Calculated properties

Crystal & Space group & Theory & Remark & Magnetic moment [μB per atom] \\
\hline
I$_2$K$_2$Rb & P4/nmm, no. 129 & rev-vdW-DF2 & - & 0.00 \\
AgBi$_{2}$SbO$_{6}$ & Pbcn & r²SCAN+rVV10 & - & 0.00 \\
Mg5Fe2O8 & P-3m1 & r2SCAN meta-GGA & - & 0.00 \\
CdCl2-type NiCl$_{2}$ & - & r²SCAN+U+rVV10 & - & 0.00 \\
Mn$_{13}$Pd$_{7}$Zn & Imm2 & r2SCAN meta-GGA & - & 0.19 \\
HgTaF$_{6}$ & P$\bar{1}$ & rev-vdW-DF2 & - & 0.00 \\
LiMnOs3 & No. 19 & r2SCAN meta-GGA & - & 0.00 \\
Nb$_{3}$C$_{3}$Sb & Pmmm & r2SCAN meta-GGA & the magnetic order is undecided & 0.03 \\
Mn7F12 & R-3 & HSE06 hybrid DFT & - & 0.00 \\
Y2CuO4 & Cmce & HSE06 hybrid DFT & - & 0.00 \\
Au$_{2}$RuO$_{5}$ & P2$_{1}$/c & r2SCAN meta-GGA & - & 0.00 \\
Fe$_{2}$Co$_{3}$Al & Cmmm & r2SCAN meta-GGA & - & 1.67 \\
Al$_{3}$CO$_{2}$ & P3 & r²SCAN+rVV10 & - & 0.00 \\
LiCa$_{6}$Ni$_{5}$N$_{6}$ & Pmmm & r2SCAN meta-GGA & - & 0.00 \\
LiMgH3 & Cmcm & r2SCAN meta-GGA & - & 0.00 \\
BiMoO$_{3}$ & P1 & r²SCAN+rVV10 & the magnetic order is undecided & 0.02 \\